When the gas-phase dissociation AlH(OEt)⁻ → Al(OEt) + H⁻ is calculated with ωB97M-V//ωB97X-D3(BJ) (remark: not checked against measurements), the energy change on dissociation at 0 K is 1.76 eV. We ran GGA-PBEsol on Li2CuP (P63/mmc) (r2SCAN structure) and found that its areal ballistic conductance for transport normal to the (0001) plane is 0.0882 ×10¹⁵ S/m², its areal ballistic conductance for transport normal to the (10-10) plane is 0.218 ×10¹⁵ S/m², its areal ballistic conductance for transport normal to the (11-20) plane is 0.219 ×10¹⁵ S/m² and its areal ballistic conductance for transport normal to the (10-11) plane is 0.205 ×10¹⁵ S/m². When the reaction Al* + 3 F* + 2 pyridine(g) → Al vacancy + AlF3(py)2(g) (py = pyridine) at a top Al atom (originally bonded to 4 F and 2 O) on glassy AlOF (rebuilt surface structure, A_cell = 1.39 nm²) is calculated with HSE06-D3(BJ)//r2SCAN+rVV10 (remark: not checked against measurements; one site of one small amorphous model), the overall reaction energy per removed atom is 2.54 eV. We ran LAK on r2SCAN geometries on an O atom (bonded to 1 Ga and 2 Zn; 3.90 Å from the defect) at an O vacancy holding one H (charge +1; as H on metal; the missing O was bonded to 2 Ga and 1 Zn; nearest metals Ga at 1.8 Å, Zn at 2.3 Å, Ga at 2.3 Å, Zn at 3.1 Å and Ga at 3.1 Å) in amorphous In-Ga-Zn-O (In:Ga:Zn = 1:3:6) (remark: such values missed their lab check; a learned potential made the glass; the sign means little, as η is near 1) and found that its electric quadrupole coupling constant C_Q of the O-17 nucleus is -4.25 MHz.